DFT results

Crystal	System	Theory	Remark	Binding energy of Br relative to a free Br atom (positive if bound), charge state 0 before and after binding [eV]	Energy cost of removing the bound Br as a free atom with the Fermi energy at the valence band edge E_v of Si0.75Ge0.25 [eV]	Energy gain on capture of a neutral Br atom from vacuum (Fermi level at the centre of the Si0.75Ge0.25 gap, positive if exothermic) [eV]	Binding energy relative to an isolated Br atom with the Fermi level at the conduction band minimum of Si0.75Ge0.25 (positive = bound) [eV]
Si dangling bond (backed by three O) with added Br near the interface of SiO2 on Si0.75Ge0.25(001) strained to Si	3.6 Å into the amorphous SiO2 from interface 2	HSE06	one site in one model; the site was built around H, so may be tight; a lower structure may be missing; not checked against measurements	4.19	4.19	4.19	4.19